Computed values

Q: What does r²SCAN give for the (101) surface of La3ZnIn2 (P4/mmm) (10.8 Å film)?
A: The electronic density of states near the Fermi level (within about 0.2 eV) is 0.934 states/eV per atom.

Q: What does HSE give for the (100) surface of ScHfIr2 (I4/mmm) (6.6 Å film)?
A: The electronic density of states near the Fermi level (within about 0.2 eV) is 0.485 states/eV per atom.

Q: What does r²SCAN give for the (001) monoclinic Bi$_{4}$Pt$_{2}$Rh surface (C2/m) (12.1 Å thin film)?
A: The electronic density of states near the Fermi level (within about 0.2 eV) is 0.547 states/eV per atom.

Task: estimate the BLYP result for the (10$\bar{1}$0) rhombohedral In$_{4}$Ag$_{2}$PdBa surface (R$\bar{3}$m) (6.7 Å thin film).
Answer: electronic density of states near the Fermi level (within about 0.2 eV) 0.436 states/eV per atom

Task: estimate the HSE result for the (10-10) surface of TaMnGe (P-62m) (11.1 Å film).
Answer: electronic density of states near the Fermi level (within about 0.2 eV) 0.275 states/eV per atom, spin polarization P close to the Fermi level 13.34 % and largest local spin magnetic moment μ$_{spin}$ 3.833 Bohr magnetons

Task: estimate the r²SCAN+SOC result for the (001) orthorhombic PtNbGe surface (Pnma) (11.2 Å thin film).
Answer: electronic density of states near the Fermi level (within about 0.2 eV) 0.593 states/eV per atom

Q: What does r²SCAN+rVV10 give for the (10-10) surface of Nb2IrCo3 (P63/mmc) (4.1 Å film)?
A: The electronic density of states near the Fermi level (within about 0.2 eV) is 1.384 states/eV per atom.

Task: estimate the SG4 result for the (110) monoclinic Ag$_{2}$PtBa$_{4}$ surface (C2/m) (13.5 Å thin film).
Answer: electronic density of states near the Fermi level (within about 0.2 eV) 0.650 states/eV per atom

Q: What does r²SCAN+SOC give for the (11$\bar{2}$0) hexagonal AlRuZr$_{4}$C$_{2}$ surface (P$\bar{6}$m2) (8.1 Å thin film)?
A: The electronic density of states near the Fermi level (within about 0.2 eV) is 0.606 states/eV per atom.

Task: estimate the r²SCAN+SOC result for the (100) α-IrV surface (8.6 Å thin film).
Answer: electronic density of states near the Fermi level (within about 0.2 eV) 1.081 states/eV per atom

Q: What does HSE give for the (100) tetragonal Al$_{4}$CuCo$_{2}$Ru surface (I4/mmm) (5.9 Å thin film)?
A: The electronic density of states near the Fermi level (within about 0.2 eV) is 0.313 states/eV per atom, the spin polarization P close to the Fermi level is -4.70 % and the largest local spin magnetic moment μ$_{spin}$ is 1.672 Bohr magnetons.

Q: What does GGA-PBEsol give for RuCoAl (Cmcm)?
A: The electronic density of states near the Fermi level (within about 0.2 eV) is 0.946 states/eV per atom, the spin polarization P close to the Fermi level is -16.42 % and the largest local spin magnetic moment μ$_{spin}$ is 1.528 Bohr magnetons.

Q: What does TM give for the (11$\bar{2}$0) trigonal GaInTe surface (P3m1) (6.2 Å thin film)?
A: The electronic density of states near the Fermi level (within about 0.2 eV) is 0.203 states/eV per atom.

Task: estimate the r²SCAN result for the (001) orthorhombic SnZn$_{5}$Ca$_{6}$ surface (Immm) (7.7 Å thin film).
Answer: electronic density of states near the Fermi level (within about 0.2 eV) 0.747 states/eV per atom

Q: What does HSEsol give for the (11-20) surface of LaNiGa (P63/mmc) (8.5 Å film)?
A: The electronic density of states near the Fermi level (within about 0.2 eV) is 0.600 states/eV per atom.

Q: What does MGGAC give for the (100) tetragonal Ag$_{5}$MgCa surface (I$\bar{4}$m2) (3.5 Å thin film) (remark: doubtful)?
A: The electronic density of states near the Fermi level (within about 0.2 eV) is 0.306 states/eV per atom.